DFT results

* Ta₃Sn in Fm-3m, #225: r2SCAN magnetization M 0.00 Bohr magnetons per atom
* Dy₂Ir₂Sn in P4/mbm, #127: r2SCAN (remark: 4f moments left out) magnetization M 0.00 Bohr magnetons per atom
* In₂AlN₃ in Cmc2₁, #36: r2SCAN magnetization M 0.00 Bohr magnetons per atom
* YAgAl₂ in R-3m, #166: r2SCAN magnetization M 0.00 Bohr magnetons per atom
* NaCu7Ga8O16 in P1: r2SCAN magnetization M 0.00 Bohr magnetons per atom
* LiCo₅Al₆ in Cmmm, #65: r2SCAN (remark: the magnetic order is undecided) magnetization M 0.06 Bohr magnetons per atom
* Tm₂Co₃Si in P6₃/mmc, #194: r2SCAN (remark: 4f moments left out) magnetization M 0.00 Bohr magnetons per atom
* CaCo₂Si₃ in Cmcm, #63: r2SCAN magnetization M 0.00 Bohr magnetons per atom
* BaGaGe in P6₃/mmc, #194: r2SCAN+rVV10 magnetization M 0.00 Bohr magnetons per atom
* Sr2PdIn6 in P-3m1: r2SCAN magnetization M 0.00 Bohr magnetons per atom
* Mg₇NiO₈ in P4/mmm, #123: r2SCAN magnetization M 0.00 Bohr magnetons per atom
* YZnSn₂ in P4/nmm, #129: r2SCAN magnetization M 0.00 Bohr magnetons per atom